Calculated properties

Task: estimate the ωB97M-V/C-PCM//B3LYP-D4 result for Si–Si bond breaking by F⁻ attack on Si(OH)F$_{2}$-SiH$_{3}$ in water (cluster model for Si) (with 3 extra explicit water molecules and 1 M etchant, via an associative route) (remark: this method missed its lab check; the change with temperature is unreliable).
Answer: log10 of the Eyring rate per bond in s⁻¹ (80 °C, 1 mol/L of etchant) 3.0